First-principles data

PBE+D3(BJ) run on SiV₂MoO₁₀ in #81, two-dimensional structure, 1 layer finished: cleaving energy = 0.5 J/m²
PBEsol run on BiSbAs₂O₁₀ in #2 finished: conduction-band effective mass = 0.61 mₑ
PBEsol run on InGaSe₂ in #123, neutral Se vacancy (next to 2 Ga and 4 In), 32-atom cell, from the pure elements finished: formation enthalpy = 1.2 eV
PET-MAD-S 1.6 (machine-learned potential) run on Cs2MgZnF6 in Fm-3m finished: average volume per atom = 15 Å^3/atom
PBEsol run on Sn₄AsP₃ in #221 finished: average volume per atom = 22 Å^3/atom
HSE06@PBE run on GaAlP₂ in #115, (100) surface plane, 9.7 Å film finished: E_vac − E_VBM = 6.0 eV
SCAN run on Ta2W4C3N3 in Cm (remark: doubtful: it includes the strain energy of another functional's geometry) finished: E_f = -0.5 eV atom⁻¹
PW91 run on Al₃InAs₄ in #215 finished: enthalpy of mixing ΔH_mix from the F4̄3m end members InAs and AlAs = 11.72 meV per atom